Compound & Symmetry & Case & Method & Result & expt. \\
\hline
CF-type CaAl$_2$O$_4$ & - & - & r²SCAN & formation energy per atom -3.29 eV per atom & CaAl2O4 (P21/c): formation enthalpy = -2326.3 kJ/mol, or -3.4444 eV/atom (298.15 K) \\
PbSbO$_2$Cl & I4mm, tetragonal & - & HSE & calculated energy band gap 2.64 eV & - \\
Si: silicon with 1 B added and 3 Si removed, structure 76d9ac & - & - & our DFT code (PBEsol) & E − E$_{start}$ -1.61 eV & - \\
SnO2 & P-3m1 & (0001) surface & rev-vdW-DF2 & surface formation energy 0.13 J/m^2 & - \\
AlSbO$_4$ & Cmmm, orthorhombic & (100) face & r2SCAN+rVV10 & surface formation energy 1.04 J/m^2 & - \\
CaMgS$_2$ & Fd-3m, cubic & - & r²SCAN & formation energy per atom -2.04 eV per atom & - \\
H|Si2|Br at +1% strain with 16×10¹² holes per cm² & - & - & Quantum ESPRESSO (PBE, charged gate) & V$_G$ -1.42 V; capacitance-equivalent thickness t$_{CET}$ 1.73 nm & - \\
MoSBr & F-43m, cubic & (100) face & the study of adsorption in HSE06 (starting from r2SCAN's structures) & adsorption energy E$_{ads}$ of CO calculated with the HSE06 hybrid functional -1.12 eV & - \\
CaCeBi$_2$O$_6$ & P2/m, monoclinic & - & r²SCAN & mass per unit volume 6.89 g/cm^3; E$_{compound}$ − E$_{competing}$ phases 56 meV/atom; cohesive energy per atom 5.14 eV per atom & - \\
CsCl-type RuAl & - & (210) face & r²SCAN & surface formation energy 2.73 J/m^2 & - \\
ScInF6 & P2/c & (001) surface, against: InP & band alignment (HSE06, as a correction to r2SCAN) & HSE06 conduction band offset relative to InP -0.21 eV; valence-band discontinuity ΔE$_v$ seen by holes from InP (HSE06 hybrid functional) 6.74 eV; minimum band offset relative to InP (HSE06) -0.21 eV & - \\
OsAl12 & Im-3 & - & r²SCAN & average volume per atom 16.0 Å3/atom & - \\